| compound | symmetry | system | theory | surface energy [J/m2] |
|---|---|---|---|---|
| PtPdTe4(010) surface | C2/m | film thickness 4.0 Å | PBEsol | 0.66 |
| rutile SnO2 | P42/mnm | (100) surface, 12.0 Å film | rigid-ion Morse (force field) | 2.20 |